compound, space group, system, theory, remark, result
AlB2-type tantalum diboride, P6/mmm, -, r2SCAN + spin-orbit coupling, not checked against measurements, "G/A (ballistic) across (0001) 1.30 ×10¹⁵ S/m²; G/A (ballistic) across (10-10) 1.24 ×10¹⁵ S/m²; G/A (ballistic) across (11-20) 1.25 ×10¹⁵ S/m²; G/A (ballistic) across (10-11) 1.26 ×10¹⁵ S/m²; ballistic conductance per area, mean over all planes 1.26 ×10¹⁵ S/m²"
amorphous Al2O3 surface at a coverage of 7.2 OH per nm², -, "Hf atom (bonded to 4 I, and to 3 O of the surface) of intact adsorbed HfI4, surface concentration Γ = 0.90 nm⁻²", PBEsol ΔSCF on r2SCAN+rVV10 geometries, "not checked against measurements; one small patch, and a learned potential made the glass; the surface is metastable, as it has a lower form; a bond of the surface opens; less sure for a transition metal in a compound", shift in Hf 4f7/2 core ionisation energy relative to hafnium attached to 4 I in HfI4 gas -1.53 eV
isolated Rh adatom on Rh(111) with 0.25 ML of Bi substituted into the surface layer, -, -, r2SCAN+rVV10, this method missed its lab check on metal adatoms; the slab's magnetism may be an artefact; the added element's arrangement is assumed, energy change on adsorbing an isolated atom on the surface (negative if bound) -3.943 eV
the reaction Mo(N(CH3)2)4(NH2)* → Mo(N(CH3)2)3(NH2)* + N(CH3)2* on Mo/N-terminated β-Mo2N(001), -, -, harmonic transition-state theory on RPBE//rev-vdW-DF2, -, "lg(k_fwd/s⁻¹) at 200 °C 12.5; lg(k_fwd/s⁻¹) at 300 °C 12.5; lg(k_fwd/s⁻¹) at 400 °C 12.5; log10 kb (s⁻¹ per site, unit coverages) at 300 °C 0.5"
gas-phase dissociation Sn(nBu)Cl3⁻ → Sn(nBu)Cl2 + Cl⁻, -, -, ωB97M-V//ωB97X-D3(BJ), not checked against measurements, 0 K dissociation energy 1.93 eV
gas-phase dissociative electron attachment e⁻ + iPr-amd → CH3CHNC(CH3)NCH(CH3)2⁻ + CH3, -, "parent molecule: the neutral radical of the N,N'-diisopropylacetamidinato ligand", ωB97M-V//ωB97X-D3(BJ), not checked against measurements, reaction threshold energy from thermochemistry at 0 K 1.09 eV
perovskite-type SrTiO3 in which lanthanum replaces 2 of the strontium atoms and aluminum replaces 2 of the titanium atoms in 8 formula units, -, "monoclinic Cm, one special quasirandom structure, stress-free, pseudocubic axes a ≤ b ≤ c", DFT-PBEsol, "not checked against measurements; functionals disagree on whether it's polar; the cell is polar, so this may be a frozen ferroelectric's response; omits the quantum motion that keeps real SrTiO3 non-polar; includes local shifts around the defects", polarization estimated from nominal ionic charges 2.3 μC/cm²
SiH2I2* dissociation into SiH2I* and I* on the Si-terminated C49-TiSi2(021) surface (a < c < b), -, -, rev-vdW-DF2, this method missed its lab check; it probably has a faster way to split; the saddle is mainly another motion than the bond's breaking; further bonds break past the saddle, "intrinsic activation energy of the surface step, from the adsorbed reactant 0.03 eV; ETS relative to the gas-phase reactant -0.46 eV"